First-principles data

Formula, Space group, Case, Theory, Remark, Result
S2 Ti1, I4_1/amd, "antimony substitutional on titanium, on 1 of 8 sublattice sites", PBEsol, -, lattice parameter c 9.748 Å; average distance from the dopant site to its 6 nearest neighbors 2.564 Å; relative change in mean atomic volume 4.111 %
Pt1 S6 Sn1 Zr1, P3m1, "antimony substitutional on sulfur (site 2 of 6), on 1 of 24 sublattice sites", LDA, doubtful, total spin moment m_s of the cell 0.016 Bohr magnetons; largest atomic spin magnetic moment 0.005 Bohr magnetons
Ag2 Ga2 S1 Te3, C2, "arsenic substitutional on tellurium (site 1 of 2), on 1 of 12 sublattice sites", LDA, "doubtful: the moment doesn't fit the electron count, so bands are partly filled on this k-mesh", total spin moment m_s of the cell 0.889 Bohr magnetons; largest atomic spin magnetic moment 0.375 Bohr magnetons
Rh2InSn, -, "(100) film, about 9 Å thick ({110} on the underlying cubic axes)", vdW-DF2, -, N(E) within ~0.2 eV of E_F 0.545 states/eV per atom